Simulation summary

Formula & Symmetry & System & Theory & Remark & Valence band maximum below the vacuum level [eV] \\
\hline
(1 0 0)-oriented ordered GaP0.2Sb0.8 surface & Imm2 & 8.5 Å slab & DFT (r2SCAN) & - & 4.90 \\
(1 0 0)-oriented CuAuRb2Te2 surface & C2/m & 8.0 Å slab & HISS+SOC & - & 4.12 \\
(1 0 0)-oriented Cd2Cu2Ba2S5 surface & C2/m & 13.2 Å slab & r²SCAN+SOC & - & 3.72 \\
(0 1 0)-oriented ZnCd2Mg2S5 surface & Cm & 8.0 Å slab & DFT (PBEsol) & - & 6.25 \\
(1 0 0)-oriented In2SrI4 surface & C2/m & 12.2 Å slab & hybrid DFT (HSE06) & - & 6.13 \\
CsHSe & R3m & (11-20) surface, 16.8 Å film & HLE17 & - & 5.40 \\
AgHg2InS4 & Cm & (010) surface, 6.2 Å film & DFT (r2SCAN) & - & 5.65 \\
(0 1 0)-oriented Mg2CaS3 surface & Immm & 13.5 Å slab & SCAN+rVV10 & - & 5.47 \\
(11-20)-oriented CdBeSSe surface & P3m1 & 17.1 Å slab & DFT-LDA & - & 5.28 \\
(11-20)-oriented Mg2SrAs2 surface & P-3m1 & 8.8 Å slab & DFT (PBEsol) & - & 4.28 \\
SiP & R3m & sheet, 4 layers & DFT-LDA & doubtful & 5.52 \\
aluminum monoxycarbide (Al2CO) & I-42d & (1 1 0) slab, 9.4 Å slab & rVV10 & - & 5.16 \\